First-principles data

| compound | case | functional | remark | result |
|---|---|---|---|---|
| reaction AlH3(N(CH3)3)* → AlH2(N(CH3)3)* + H* on Al/Ni-terminated NiAl(110) precovered with 1.2 iPr-dad per nm² | 1.64 nm² cell, iPr-dad: 1,4-diisopropyl-1,4-diazabutadiene | harmonic transition-state theory on optB88-vdW//rev-vdW-DF2 | the same calculation in rev-vdW-DF2 missed its lab check on clean surfaces' barriers; may be too fast, as any rise to the separated fragments isn't counted | log10 k_fwd (s⁻¹) at 200 °C 12.5; log10 k_fwd (s⁻¹) at 300 °C 12.7; log10 k_fwd (s⁻¹) at 400 °C 12.8; log₁₀ of the reaction probability per gas-surface collision at 300 °C, without blocking by the layer 0.0 |
| H-transfer step from adsorbed CNC(CH₃)NC to the Ni(111) surface, CNC(CH₃)NC* → CNC(CH₂)NC* + H* | - | harmonic transition-state theory on optB88-vdW//rev-vdW-DF2 | the same calculation in rev-vdW-DF2 missed its lab check on barriers | log10 k_fwd (s⁻¹) at 200 °C -4.2; log10 k_fwd (s⁻¹) at 300 °C -1.3; log10 k_fwd (s⁻¹) at 400 °C 0.8; lg(k_rev/s⁻¹) at 300 °C, site-normalised, unit coverages 3.7 |